DFT results

GGA-PBE gives tetragonal ordered AlSb0.5As0.5 (P-4m2, tetragonal) a bulk modulus of 57 GPa.
GGA-PBEsol predicts that orthorhombic ordered Zr0.5Ti0.5Si2 (F222, orthorhombic) has a longest distance from Ti to its first shell of neighbours of 2.882 Å.
GGA-PBE gives TiTaRu2 (P4/mmm) (+2% uniaxial strain along [001], other dimensions held) a calculated band gap of 0.00 eV.
rSCAN gives trigonal NbMoSe3Te (P3m1, trigonal) a calculated band gap of 0.00 eV.
revPBE gives monoclinic La2FeAlO6 (C2/m, monoclinic) a largest spin moment on one atom of 4.035 μB.
When SiC (6H, P63mc) is measured, the hole mass is 1 m_e (p-type, Hall measurements). r²SCAN predicts that 33R-SiC (R3m, rhombohedral) (+1.6% strain applied along the [0001] axis) has a hole mass (harmonic mean over directions) of 0.674 m_e, an energy relative to the unstrained cell of 4.574 meV/atom and a uniaxial stress, positive in tension of 8.780 GPa.
PET-OMat-S (machine-learned potential) gives cubic MnFeGa4O8 (F-43m, cubic) (remark: not the ground state) a shear modulus (Hill average) of 56.09 GPa, a Young's modulus (Hill average) of 150.6 GPa, an elastic constant C11 of 200.1 GPa, an elastic constant C12 of 138.6 GPa, an elastic constant C44 of 83.84 GPa and a Poisson's ratio (Hill average) of 0.342.
HSE06@PBE gives tetragonal Mg2TlInH6 (P4/mmm, tetragonal) a calculated band gap of 0.61 eV.
In experiments on TiO2 (I41/amd), the static permittivity is 31 (anatase, 298 K, at 1 MHz). GGA-PBE gives anatase TiO2 a static dielectric constant of 59.4.
In the lab, Ge (Fd-3m) at ambient pressure shows a Young's modulus of 130.3 GPa (298 K, quasi-isotropic), a C11 of 129.2 GPa (single crystal, 273 K, high purity), a C12 of 49.23 GPa and a C44 of 68.3 GPa (single crystal, 300 K). In the lab, Ge (cubic, Fd-3m) at ambient pressure shows a shear modulus of 53.82 GPa (298 K). PBE+D3(BJ) gives diamond-cubic Ge (pressurized to 8 GPa) a shear modulus (Hill average) of 53.27 GPa, a Young's modulus (Hill average) of 135.9 GPa, an elastic constant C11 of 150.2 GPa, an elastic constant C12 of 76.34 GPa and an elastic constant C44 of 68.12 GPa.
GGA-PBEsol gives orthorhombic TiCr2MoN4 (Pmm2, orthorhombic) a calculated band gap of 0.00 eV.
r2SCAN+SOC gives bcc Rb a density of states within about 0.2 eV of the Fermi level of 0.823 states/eV per atom and a mean Fermi velocity of 8.241 10⁵ m/s.
PET-OMat-S (machine-learned potential) predicts that tetragonal LaB2 (I4/mmm, tetragonal) has a volume of 19.1 Å³ per atom.
r²SCAN predicts that orthorhombic Mn2RuPtSb2 (Pmn21, orthorhombic) (remark: doubtful: it includes the strain energy of another functional's geometry) has a formation energy of -0.16 eV per atom.
LDA predicts that orthorhombic Ta2Mo2GeSi7 (Imm2, orthorhombic) (remark: doubtful: it includes the strain energy of another functional's geometry) has a formation energy of -0.47 eV per atom.
PBE+U predicts that monoclinic NaMnTi2F11 (C2/m, monoclinic) has a lattice constant a of 9.020 Å, a lattice constant b of 6.713 Å, a lattice constant c of 7.520 Å and a β of the conventional cell of 115.6 °.
GGA-PBE gives MgZnTe2 (Cm) (Cm order with 54% unlike pairs) an energy relative to the Cm order with 58% unlike pairs of 3.152 meV/atom.
LDA predicts that trigonal HfZr2O6 (P-3m1, trigonal) has a volume of 10.5 Å³ per atom.
SevenNet-l3i5 (machine-learned potential) predicts that Ga4P3As (Amm2) has a lowest optical phonon at the zone centre (negative if imaginary) of 71.73 cm⁻¹.
r²SCAN gives hexagonal ordered Si0.5Ge0.5 (P-6m2, hexagonal) ((0001) plane strained biaxially by -1.6%) a strain normal to the (0001) plane of 0.449 %.
r²SCAN gives monoclinic In6Al2N7Sb (Cm, monoclinic) (remark: doubtful: it includes the strain energy of another functional's geometry) a formation energy of -0.17 eV per atom.
GGA-PBEsol gives tetragonal ordered Sn0.25Ge0.75 (P-4m2, tetragonal) (+1% strain applied along the [110] axis) a lattice constant a of 4.178 Å, a lattice constant c of 5.895 Å, a density of 5.432 g/cm³, a mean distance to the nearest neighbour of 2.528 Å, a shortest distance from Sn to its first shell of neighbours of 2.618 Å and a longest distance from Sn to its first shell of neighbours of 2.618 Å.
r²SCAN predicts that trigonal HfW2CN2 (P3m1, trigonal) has a volume of 10.8 Å³ per atom.
GGA-PBEsol predicts that tetragonal CaCuSe2 (P4/mmm, tetragonal) has a lowest optical phonon at the zone centre (negative if imaginary) of -44.96 cm⁻¹.
SCAN predicts that monoclinic CsRbFe4As4 (C2/m, monoclinic) ((110)-layered antiferromagnetic order) has a density of states within about 0.2 eV of the Fermi level of 0.332 states/eV per atom and a largest spin moment on one atom of 2.559 μB.
GGA-PBE gives monoclinic Tl2Na3Ag3Se4 (Cm, monoclinic) a calculated smallest direct gap of 1.116 eV.
GGA-PBEsol gives orthorhombic MoAg (Cmmm, orthorhombic) (-1.2% strain applied along the [100] axis) a lowest optical phonon at the zone centre (negative if imaginary) of 76.78 cm⁻¹.
PET-OMat-S (machine-learned potential) gives orthorhombic ordered Si2.5Ge0.5C2 (Imm2, orthorhombic) ((001) plane strained biaxially by -2.25%) an energy relative to the unstrained cell of 12.34 meV/atom and a mean in-plane stress, positive in tension of -7.571 GPa.
GGA-PBEsol gives monoclinic Ga2AlSbAs2 (Cm, monoclinic) ((001) plane strained biaxially by +1%) a calculated band gap of 0.51 eV.
GGA-PBE predicts that cubic CeNi4Cd (F-43m, cubic) (-0.75% strain applied along the [001] axis) has a lowest optical phonon at the zone centre (negative if imaginary) of 107.3 cm⁻¹.
LDA predicts that tetragonal InTlSe2 (I4/mcm, tetragonal) ((001) plane strained biaxially by -0.75%) has a strain normal to the (001) plane of 0.492 %.
r²SCAN gives monoclinic Ba2H6CoO6 (P21/c, monoclinic) ((010) plane strained biaxially by +2.4%) a largest spin moment on one atom of 2.539 μB.